DFT results

LAK + Landauer transport run on Ta at the Σ9 (221)[11̄0] symmetric tilt grain boundary in fcc Ir, replacing Ir, 1.13 solute atoms per nm² (remark: the same calculation in r2SCAN missed its lab check on pure metals' clean boundaries; may not be converged) finished: solute-induced increase in specific grain boundary resistance = 0.067 fΩ m², AR = 0.741 fΩ m², mean electron reflection probability = 58.8 %, Landauer conductance per unit cross-sectional area = 0.7930 ×10¹⁵ S/m²
PBEsol + spin-orbit coupling + Landauer transport run on Cl at the Σ3 (112)[11̄0] symmetric tilt grain boundary (coherent twin) in bcc W, replacing W, 1.36 solute atoms per nm² (remark: the same calculation in r2SCAN missed its lab check on pure metals' clean boundaries; may not be converged) finished: solute-induced increase in specific grain boundary resistance = 0.23 fΩ m², AR = 1.42 fΩ m², mean electron reflection probability = 52.6 %, Landauer conductance per unit cross-sectional area = 0.3707 ×10¹⁵ S/m²